crystal, space group, functional, result
ScPtRhZn, I-4m2, HSE06, "near-Fermi-level density of states (DOS, window half-width ≈ 0.2 eV) 0.301 states/eV per atom; Fermi-surface average of v_F 4.937 10⁵ m/s"
intermetallic TaW, P2_1/m, PBEsol, "near-Fermi-level density of states (DOS, window half-width ≈ 0.2 eV) 0.754 states/eV per atom; Fermi-surface average of v_F 5.547 10⁵ m/s; unscreened plasma energy averaged over polarisation directions 7.580 eV; orientationally averaged ρλ figure of merit 6.658 10⁻¹⁶ Ω m²"
B1 ZrN, -, HSE06, "near-Fermi-level density of states (DOS, window half-width ≈ 0.2 eV) 0.288 states/eV per atom; Fermi-surface average of v_F 11.72 10⁵ m/s"
intermetallic SrPdZn4, P-6m2, PBEsol, "near-Fermi-level density of states (DOS, window half-width ≈ 0.2 eV) 0.528 states/eV per atom; Voigt–Reuss–Hill shear modulus 28.95 GPa; Hill-averaged Young's modulus 77.15 GPa; elastic constant C11 101.3 GPa; elastic constant C12 54.56 GPa; elastic constant C13 62.33 GPa"